Computed values

Compound; Symmetry; Method; Remark; Heat of formation [eV/atom]
MgTiRhTl; F-43m; HSE06; -; -0.3
Rb₄Al₃GaSi₂Ge₂; Imm2; PBEsol; -; -0.1
ordered InP₀.₇₅As₀.₂₅; Pmm2; r2SCAN; -; -0.4
LaCu₄In; F-43m; WC; -; -0.2
In₄Ga₂As₃PSb₂; P1; r2SCAN+D3(BJ); -; -0.3
Pb₃CdS₄; C2/m; r2SCAN; -; -0.7
ordered ScP₀.₂₅Sb₀.₇₅; Cmmm; mBEEF; -; -1.1
CaScCu₂Ga₂; P-3m1; vdW-DF3-opt2; -; -0.5
Sr4BiTeSBr; I-4m2; rev-vdW-DF2; -; -1.7
RbKAgRhH₆; P3m1; rev-vdW-DF2; -; -0.2
Cd₃HgSe₂Te₂; P3m1; PET-OMat-S (machine-learned potential); -; -0.4
Hf₂TiRh₃; P4/mmm; SCAN+rVV10; doubtful: it includes the strain energy of another functional's geometry; -0.9
Ba₂MgCaSe₄; P2/m; AM05; -; -1.8
Cd3Hg3S2Se4; P1; optB88-vdW; -; -0.5
TaGaP; P4/nmm; PBEsol; -; -0.5
ordered Zr₀.₂₅Hf₀.₇₅N; I4/mmm; r2SCAN; -; -1.9
SnHg4Se2Te3; Cm; BLYP; doubtful: it includes the strain energy of another functional's geometry; 0.1
PdAu₂Cu₉; P-3m1; MACE-MPA-0 (machine-learned potential); -; -0.1
CsK2Ag2H5; C2/m; HSE06; -; 0.1
Sc2Ru3Pt; R-3m; WC; doubtful: it includes the strain energy of another functional's geometry; -0.5
WV₃Si₃Ge; Pm; PBEsol; -; -0.3
HfZrAg2; P4mm; LAK; -; 0.0
strontium pyrovanadate (Sr₂V₂O₇); C2/m; LAK; doubtful: it includes the strain energy of another functional's geometry; -3.1
Al₃B₂As₅; R3m; HSE06; doubtful: it includes the strain energy of another functional's geometry; -0.2